DFT results

Task: estimate the hybrid DFT (HSE06) result for a Ru atom occupying a Zr lattice site in orthorhombic perovskite PbZrO3 (Pbam) (remark: a charge may not be stable; a further charge may be stable).
Answer: highest stable charge state 3 e

Task: estimate the LC-ωPBE-D3(BJ)/SMD//B3LYP-D4 result for the aqueous cleavage of the Si-O bond of Si(OSiH3)(CH3)2-OSiH3 (a cluster model of a low-k organosilicate) by H2F3⁻ (3 further explicit waters, etchant at 1 mol/L, associative path) (remark: this method missed its lab check; a lower path may exist).
Answer: Δ‡G at 25 °C (greatest increase from the reactants or any preceding local minimum) 78.2 kJ/mol and lg(k/s⁻¹) per bond from Eyring theory at 25 °C and c(etchant) = 1 mol/L -0.9